When orthorhombic nickel stannate (Cmcm, #63) is calculated with r2SCAN+U, the D_calc is 6.96 g/cm^3.
We ran r²SCAN on ZnVN2 (Pna21) and found that its D_calc is 5.22 g/cm^3, its formation energy with respect to competing phases is 102 meV/atom, its cohesive energy E_c is 4.61 eV atom⁻¹ and its density of states at the Fermi level is 0.38 per eV per atom.
We ran r²SCAN on tetragonal NbCrCo₂ (P4/mmm, #123) and found that its D_calc is 8.27 g/cm^3, its formation energy with respect to competing phases is 50 meV/atom, its cohesive energy E_c is 4.86 eV atom⁻¹ and its density of states at the Fermi level is 0.58 per eV per atom.
We ran r2SCAN+rVV10 on CuAl2Sn2P5 (C2) and found that its D_calc is 3.93 g/cm^3, its formation energy with respect to competing phases is 14 meV/atom and its cohesive energy E_c is 3.98 eV atom⁻¹.
We ran r²SCAN on Ba6Zr10O11 (P4mm) (no spin) and found that its D_calc is 5.41 g/cm^3, its cohesive energy E_c is 6.03 eV atom⁻¹ and its density of states at the Fermi level is 0.597 per eV per atom.
When Ag2Co(SO4)F3 (P1) is calculated with r²SCAN, the D_calc is 5.03 g/cm^3, the formation energy with respect to competing phases is 36 meV/atom and the cohesive energy E_c is 3.85 eV atom⁻¹.
When monoclinic manganese metavanadate is calculated with r2SCAN+U, the D_calc is 4.13 g/cm^3 and the formation energy with respect to competing phases is -16 meV/atom.
We ran r²SCAN on tetragonal Ta₄WFe (P4/mmm, #123) and found that its D_calc is 16.19 g/cm^3, its cohesive energy E_c is 7.46 eV atom⁻¹ and its density of states at the Fermi level is 0.661 per eV per atom.
When C15 TiFe₂ is calculated with r²SCAN, the D_calc is 6.66 g/cm^3, the formation energy with respect to competing phases is -64 meV/atom, the cohesive energy E_c is 4.89 eV atom⁻¹ and the density of states at the Fermi level is 0.70 per eV per atom.
We ran r²SCAN on SrBi2NiSe5 (Pnma) and found that its D_calc is 6.73 g/cm^3, its formation energy with respect to competing phases is 58 meV/atom and its cohesive energy E_c is 3.42 eV atom⁻¹.
When Fe3Ag (Pm-3m) is calculated with r²SCAN, the D_calc is 8.51 g/cm^3, the formation energy with respect to competing phases is 331 meV/atom, the cohesive energy E_c is 3.89 eV atom⁻¹ and the density of states at the Fermi level is 1.08 per eV per atom.
When monoclinic Ba₂(AsO₄)F (C2/m, #12) is calculated with r²SCAN, the D_calc is 5.39 g/cm^3, the formation energy with respect to competing phases is 16 meV/atom and the cohesive energy E_c is 5.22 eV atom⁻¹.
When orthorhombic LiV₂Cr₂Co₂B₁₂ (Immm, #71) is calculated with r²SCAN, the D_calc is 5.22 g/cm^3, the formation energy with respect to competing phases is 15 meV/atom, the cohesive energy E_c is 5.82 eV atom⁻¹ and the density of states at the Fermi level is 0.16 per eV per atom.
When tetragonal Y₂Si₅ (I4₁/amd, #141) is calculated with r²SCAN, the D_calc is 3.88 g/cm^3, the formation energy with respect to competing phases is 169 meV/atom, the cohesive energy E_c is 4.89 eV atom⁻¹ and the density of states at the Fermi level is 0.36 per eV per atom.
We ran r2SCAN+rVV10 on monoclinic TaNb₂Se₅ (Cm, #8) and found that its D_calc is 7.74 g/cm^3, its formation energy with respect to competing phases is 11 meV/atom, its cohesive energy E_c is 5.42 eV atom⁻¹ and its density of states at the Fermi level is 0.03 per eV per atom.
When monoclinic AgAuO·H₂O (P2₁, #4) is calculated with r2SCAN+rVV10, the D_calc is 8.08 g/cm^3, the formation energy with respect to competing phases is 47 meV/atom, the cohesive energy E_c is 3.47 eV atom⁻¹ and the density of states at the Fermi level is 0.02 per eV per atom.